{"compound": "Sn8AuPd", "space_group": "C222, no. 21", "system": "+2% biaxial (001) strain at constant perpendicular cell length", "method": "MACE-MPA-0 (machine-learned potential)", "E(ε) − E(0) [meV atom⁻¹]": 7.009, "mean biaxial stress (tension positive) [GPa]": 2.083}
{"compound": "Co2P", "space_group": "Fm-3m", "method": "GGA-PBEsol", "bulk modulus K [GPa]": 248}
{"compound": "InLiO", "space_group": "P4/mmm", "system": "-1.6% biaxial strain in the (110) plane", "method": "PET-MAD-S 1.6 (machine-learned potential)", "lowest optical phonon frequency at Γ (imaginary shown as negative) [cm^-1]": 86.96}
{"compound": "ordered Sn0.375Ge0.375Si0.25", "space_group": "P3m1, no. 156", "system": "under an applied pressure of 3 GPa", "method": "GFN1-xTB (tight binding)", "volume per atom [Å^3/atom]": 25.6}
{"compound": "LiTaO3 (lithium tantalate)", "space_group": "Cmcm, no. 63", "method": "HSE06@PBE", "theoretical direct band gap [eV]": 5.680, "experiment": "LiTaO3 (R3c): smallest direct gap = 4.9 eV (298 K)"}
{"compound": "SrCaMg4Sb4", "space_group": "P2/m", "method": "GGA-PBEsol", "remark": "doubtful", "unit-cell edge length a [Å]": 7.605}
{"compound": "WZ aluminum arsenide", "system": "-2% biaxial strain parallel to (10-10)", "method": "SevenNet-l3i5+D3(BJ) (machine-learned potential)", "lowest optical phonon frequency at Γ (imaginary shown as negative) [cm^-1]": 67.39}
{"compound": "SnY2SiO7", "space_group": "Cm, no. 8", "system": "constrained to the Y2GeSiO7 lattice", "method": "r²SCAN", "theoretical direct band gap [eV]": 4.423}
{"compound": "PtZrS2Se2", "space_group": "P2/m, no. 10", "method": "HSE06", "theoretical energy gap [eV]": 0.91}
{"compound": "Ag5PS4Cl2", "space_group": "Amm2, no. 38", "system": "+0.8% biaxial strain parallel to (010)", "method": "GGA-PBE", "harmonic mean of the directional hole effective masses [mₑ]": 1.416, "E(ε) − E(0) [meV atom⁻¹]": 0.389, "mean biaxial stress (tension positive) [GPa]": 0.419}
{"compound": "HfLaNO2", "space_group": "I212121, no. 24", "method": "PW91", "remark": "doubtful: it includes the strain energy of another functional's geometry", "total-energy difference E − E_Pmma [meV atom⁻¹]": -111.5}
{"compound": "LiInSe2", "space_group": "P3m1", "method": "GGA-PBEsol", "bulk modulus K [GPa]": 31}
{"compound": "NaCl-type lanthanum antimonide", "system": "-1% biaxial strain parallel to (001)", "method": "GGA-PBE", "remark": "doubtful", "density of states within about 0.2 eV of the Fermi energy [states/eV per atom]": 0.139}
{"compound": "VI3O9", "space_group": "P63, no. 173", "method": "PBE+U", "unit-cell edge length a [Å]": 9.365, "c-axis length [Å]": 5.441}
{"compound": "TiIn", "space_group": "P4/mmm", "method": "GGA-PBE", "ρ [g/cm³]": 7.009, "average nearest-neighbour interatomic distance [Å]": 3.003, "unit-cell edge length a [Å]": 3.003, "c-axis length [Å]": 4.273, "minimum distance from In to any other atom [Å]": 3.003}
{"compound": "zinc-blende AlP", "space_group": "F-43m", "system": "-1.5% uniaxial strain along [110]", "method": "GW (G0W0@PBE)", "theoretical direct band gap [eV]": 4.079, "experiment": "unstrained AlP (zincblende, F-43m): smallest direct gap = 3.63 eV (at zone centre, extrapolated to 0 K)"}
{"compound": "PbGeSe2Te", "system": "sheet, on the lattice of PbSnSe2Te", "method": "LDA", "remark": "doubtful", "work function [eV]": 5.98}
{"compound": "ZnCo2As", "space_group": "Fm-3m, no. 225", "method": "MACE-MPA-0 (machine-learned potential)", "formation enthalpy [eV atom⁻¹]": -0.02}
{"compound": "RuTiTe", "space_group": "F-43m, no. 216", "system": "+4.5% biaxial (111) strain at constant perpendicular cell length", "method": "rSCAN", "harmonic mean of the directional hole effective masses [mₑ]": 0.512, "E(ε) − E(0) [meV atom⁻¹]": 74.22, "mean biaxial stress (tension positive) [GPa]": 12.46}
{"compound": "Mg4CdZnAs4", "space_group": "Pm", "system": "-1.5% biaxial strain in the (100) plane, other dimensions held", "method": "GGA-PBEsol", "conduction-band effective mass [mₑ]": 0.21}
{"compound": "rutile tin dioxide", "method": "HSE06@PBE", "theoretical direct band gap [eV]": 2.376, "experiment": "band gap = 3.6 eV (tetragonal)"}
{"compound": "InAlPSb", "space_group": "R3m", "system": "+2% biaxial strain in the (0001) plane", "method": "rVV10", "density of states within about 0.2 eV of the Fermi energy [states/eV per atom]": 0.056}
{"compound": "ordered Hg0.5Zn0.5Se", "space_group": "R3m, no. 160", "system": "+2% biaxial strain parallel to (0001)", "method": "GGA-PBEsol", "lowest optical phonon frequency at Γ (imaginary shown as negative) [cm^-1]": 32.01}
{"compound": "AlIn2Sb3", "space_group": "I-4m2, no. 119", "method": "GGA-PBEsol", "theoretical energy gap [eV]": 0.19}